First-principles data

Task: estimate the PBEsol+DMFT result for orthorhombic Cu3Co [Pmmm].
Answer: highest long-lived on-site d-electron moment in the paramagnetic (PM) phase 1.110 μB, largest instantaneous d-shell magnetic moment 1.642 μB and m*/m_band 3.049

Q: What does r2SCAN-L give for orthorhombic K2PdS2 [Cmc2_1] (remark: doubtful)?
A: The harmonic mean of the directional hole effective masses is 1.803 m0.

Task: estimate the MACE-MPA-0 (machine-learned potential) result for cubic La6LuScO2 [Fm-3m].
Answer: lowest Γ-point phonon frequency excluding acoustic modes (imaginary reported as negative) -25.40 cm^-1

Task: estimate the r2SCAN meta-GGA result for Cd3HgS2Se2 [R3m].
Answer: lowest Γ-point phonon frequency excluding acoustic modes (imaginary reported as negative) 22.84 cm^-1